Simulation summary

formula, case, method, remark, ⁷¹Ga QCC (C_Q) [MHz]
Ga-Zn-O in the amorphous phase (Ga:Zn at. ratio 2:1), "Ga atom (bonded to 4 O and 1 H; to 4 O without the defect; 1.78 Å from the defect) at an O vacancy holding two H (charge +2; as one H on metal and a hydroxyl; the missing O was bonded to 3 Ga; nearest metals Ga at 1.6 Å, Ga at 2.0 Å, Ga at 2.7 Å, Ga at 3.4 Å and Ga at 3.4 Å)", HSE06 on r²SCAN geometries, such values missed their lab check; a learned potential made the glass; includes a lasting rearrangement of the glass, 24.5